Simulation summary

Within rSCAN, YTi2Ge2 (I4/mmm) is found to have a ΔE$_f$ of -0.76 eV per atom.
Within rev-vdW-DF2, magnesium metagermanate (No. 11) is found to have a bulk modulus B$_0$ of 60 GPa. In experiments on MgGeO3 (ilmenite, R-3), the bulk modulus is 187 GPa (powder, isothermal, K' assumed 4, cubic anvil press XRD).